Simulation summary

scalar-relativistic r²SCAN run on two-atom system of uncharged Cu and Os in free space, lowest state found, φ defined by V(r) = (Z_1Z_2e²/4πε_0r)φ(r) (remark: not checked against measurements) finished: φ(r = 0.35 Å) = 0.0855, φ(r = 0.4 Å) = 0.0660, φ(r = 0.45 Å) = 0.0519, φ(r = 0.5 Å) = 0.0414, φ(r = 0.6 Å) = 0.0264, φ(r = 0.7 Å) = 0.0166
scalar-relativistic r²SCAN run on two-atom system of uncharged V and Pd in free space, lowest state found, φ defined by V(r) = (Z_1Z_2e²/4πε_0r)φ(r) (remark: not checked against measurements) finished: φ(r = 0.25 Å) = 0.177, φ(r = 0.3 Å) = 0.139, φ(r = 0.35 Å) = 0.109, φ(r = 0.4 Å) = 0.0867, φ(r = 0.45 Å) = 0.0701, φ(r = 0.5 Å) = 0.0574